Simulation summary

Calculations on In6GaAs7 (Cm) with HSE yield a calculated widest gap near the Fermi level of 0.332 eV and a calculated gap between filled and empty levels of 0.332 eV.
Calculations on In substituting for Nb (site 1 of 2) in Nb2W3Si3C8 (P3m1) (12.5% In) with optB86b-vdW yield a density of states within about 0.4 eV of the Fermi level of 0.447 states/eV per atom.